First-principles data

[PBEsol on HSE06 geometries] monoclinic ZrO2 [No. 14], tantalum-strontium pair (Ta(Zr)–Sr(Zr)), charge -2, spin 1/2, about C1 symmetry, nucleus: Zr with 7 O at 1.99 to 2.32 Å, 3.92 Å from the atom with the most spin (remark: hardly checked against measurements for such a metal; the isotropic part lacks core polarization): anisotropic component (A∥ − A_iso)/2 of the ⁹¹Zr hyperfine tensor = 1.93 MHz